{"compound": "H interstitial in amorphous In-Ga-Zn-O (In:Ga:Zn = 2:1:1)", "system": "171-atom cell, configuration 7", "method": "DD-PBE0 + transition-state theory with r2SCAN prefactors", "remark": "a learned potential made the glass; the activation energy is too high, to judge by measurements", "log10(D [cm²/s]) (q = +1, T = 100 °C)": -16.3, "log10(D [cm²/s]) (q = +1, T = 200 °C)": -13.0}
{"compound": "amorphous GeO2", "system": "reaction Ge-O + HCl → Ge-Cl + H-O of one molecule with one Ge-O bond, at one 1.74 Å bond picked for a low product, with the attacked Ge bonded to 4 O, and the leaving O to 2 Ge at an angle of 136° to the bond", "method": "r2SCAN+rVV10", "remark": "a learned potential made the glass", "zero-point energy correction to the pre-reaction complex energy (relative to the free gas and the empty glass) [eV]": 0.05}